With hybrid DFT (HSE06), we obtain for BaSrScNbO6 (#146) (remark: doubtful: two programs disagree under PBEsol) an electron band mass of 0.66 m_0.